The (001) face of LaYBi (I4/mmm, #139) (8.9 Å slab) was studied in SevenNet-0 (machine-learned potential), where its surface energy equals 0.5 J/m^2.

A Ga-on-Ir substitution (site 1 of 2) in NbIr (Pmma, #51) (1-in-12 replacement) was studied in r2SCAN-L (remark: doubtful: the average over energy may be far from the value at the Fermi level itself, and can even change the other way), where its electronic density of states near the Fermi level (within about 0.4 eV) equals 0.813 states/eV per atom.

Within HSE06 hybrid DFT, a Sr-on-W substitution in W2B (I4/mcm, #140) (1-in-16 replacement) is found to have a substitutional energy of 6.2 eV.

A Nb-on-Ta substitution (next to 12 Co, 1 Ta and 3 W) in Ta3WCo8 (P3m1, #156) (1-in-9 replacement) was studied in MACE-MPA-0 (machine-learned potential), where its substitutional energy equals 0.2 eV.

Within PET-MAD-S 1.6 (machine-learned potential), a S-on-Se substitution (6-fold site) in Sc6ZrSe8 (I4/mmm, #139) (1-in-16 replacement) is found to have a substitutional energy of -0.6 eV.

Within SevenNet-0 (machine-learned potential), a W-on-Fe substitution in naquite (FeSi) (1-in-16 replacement) is found to have a substitutional energy of 0.8 eV.

Cd substituting for Ag (6-fold site) in AgTeO3 (P21/m) (1 in 8) was studied in MACE-MPA-0 (machine-learned potential), where its substitutional energy equals -1.5 eV.

When bulk Ca2SnO4 (Pbam) is measured, the band gap is 5.05 eV. The (100) face of Ca2SnO4 (Pbam, #55) (5.7 Å slab) was studied in SG4, where its calculated band gap equals 1.7 eV.

FeAu5 (C2/m, #12) was studied in GGA-PBEsol, where its net magnetization equals 0.5 μB per atom.

Within PET-OMat-S (machine-learned potential), SrPtGa3 (I4mm, #107) is found to have a Hill shear modulus of 25.24 GPa, a VRH Young's modulus of 67.22 GPa, a C11 of 100.4 GPa, a C12 of 34.89 GPa, a C13 of 55.32 GPa and a C33 of 115.5 GPa.

Within r2SCAN meta-GGA, the (11-20) surface of Au2Cu3InSn6 (R-3) (3.7 Å film) (remark: doubtful) is found to have an E_vac − EF of 4.4 eV.

Within vdW-DF2, the (11-20) face of SrAl2H2 (P-3m1, #164) (6.8 Å slab) (remark: doubtful: it includes the strain energy of another functional's geometry) is found to have a surface energy of 1.0 J/m^2.